First-principles data

With r2SCAN, we obtain for Mo₆Nb₅W (No. 71) a formation energy of -0.12 eV per atom. Calculations on ErWB4 (Pbam) with r2SCAN yield a formation energy of -0.66 eV per atom. With r2SCAN, we obtain for DyTl (Pm-3m) a formation energy of -0.45 eV per atom. With r2SCAN, we obtain for Au₄InSr₃ (No. 71) a formation energy of -0.69 eV per atom. Calculations on C5H10N10O2 (P-1) with r²SCAN+rVV10 yield a formation energy of 0.07 eV per atom. With r2SCAN, we obtain for Pt₆Sc₅Y (No. 65) a formation energy of -1.28 eV per atom. Calculations on In₈Ni₃Pd₂ (No. 65) with r2SCAN yield a formation energy of -0.30 eV per atom. With r2SCAN, we obtain for Ba₄In₃Pd (No. 25) a formation energy of -0.53 eV per atom. Calculations on Al₅LaRu (No. 123) with r2SCAN yield a formation energy of -0.47 eV per atom. Calculations on In₃Se₆Zr (No. 11) with r²SCAN+rVV10 yield a formation energy of -0.84 eV per atom. With r2SCAN, we obtain for K₂LaNpO₆ (No. 225) a formation energy of -2.82 eV per atom. With r²SCAN+U, we obtain for LiO₄PV (No. 63) a formation energy of -2.55 eV per atom.